Computed values

OH-covered SiO2 (0001) surface (α-quartz model) with 9.7 silanediol-type hydroxyls per nm², counted as OH, etch step (*O)2SiF2 + HF(g) → (*O)SiF3 + *OH (HF breaking the Si-O back bond, with a neighbouring group of the surface as the proton's relay), periodic surface cell, 1.44 nm² in area | r2SCAN+rVV10 (remark: the saddle covers only a later part of the step) | ZPVE correction to the activation barrier from the adsorbed state -0.01 eV | ΔZPE of the transition state relative to the separated reactants 0.08 eV